| Crystal | Space group | System | experiment | Theory | Calculated band gap [eV] |
|---|---|---|---|---|---|
| BiCuO4 | Cmmm | -0.5% biaxial strain in the (001) plane | - | DFT (r2SCAN) | 0.00 |
| K2Li2PtO4 | C2/m | -0.5% uniaxial strain along [001] | - | hybrid DFT (HSE06) | 3.13 |
| SrCaNH | R3m | - | - | DSH | 3.50 |
| tetragonal SrHfO3 | - | -1.5% equibiaxial strain in (110) | unstrained SrHfO3 (cubic perovskite, Pm-3m): band gap = 6.1 eV | LC-ωPBE | 11.27 |
| Au-Zn compound Au2Zn | C2/m | - | - | hybrid DFT (HSE06) | 0.00 |
| Ga2Al3P3Sb2 | R3m | - | - | HSE03+SOC | 0.16 |
| ordered Sc0.5In0.25Ga0.25N | Cmmm | - | - | DFT (r2SCAN) | 0.95 |
| W3VSi4 (tungsten vanadium silicide) | Pmmm | - | - | PBEsol+DMFT | 0.00 |
| K2Li2TiSe4 (potassium lithium titanium selenide) | C222 | +1.5% shear deformation between [100] and [001] | - | B3LYP | 3.08 |
| Sc-Li-Ga-Al compound ScLiGaAl | Pmmm | - | - | hybrid DFT (HSE06) | 0.00 |
| InVO4 (indium vanadium oxide) | Cmcm | uniaxial strain ε = -0.8% along [100] | - | TASK | 4.07 |
| ordered CdTe0.5Se0.5 | P-4m2 | - | - | DFT-PBEsol | 0.40 |